Calculated properties

Sr3Ca2Au (Immm) by r2SCAN meta-GGA → NN Sr–Au separation 3.03 Å, NN Sr–Ca separation 3.98 Å
Pu2PoO6 (P-3m1) by r2SCAN meta-GGA → NN Pu–O separation 2.32 Å, NN Po–O separation 2.35 Å
La16Al13 (P-62m) by r2SCAN meta-GGA → dNN(Al–Al) 2.66 Å, NN La–Al separation 3.22 Å
CaY2VO6 (P1) by r2SCAN+U → NN V–O separation 1.84 Å, NN Y–O separation 2.18 Å, NN Ca–O separation 2.22 Å
CaCu2O4 (I4_1/amd) by r2SCAN meta-GGA → NN Cu–O separation 1.82 Å, NN Ca–O separation 2.25 Å
ScZrRhPd (F-43m) by r2SCAN meta-GGA → NN Sc–Pd separation 2.84 Å, NN Sc–Rh separation 2.84 Å, NN Zr–Rh separation 2.84 Å
Sr2Pd2Si (Fdd2) by r2SCAN meta-GGA → NN Pd–Si separation 2.48 Å, NN Sr–Pd separation 3.12 Å
C12H11I2N2ORh (P-1) by r2SCAN+rVV10 → NN H–C separation 1.08 Å, NN C–O separation 1.14 Å, NN N–C separation 1.33 Å, NN Rh–C separation 1.83 Å, NN Rh–I separation 2.69 Å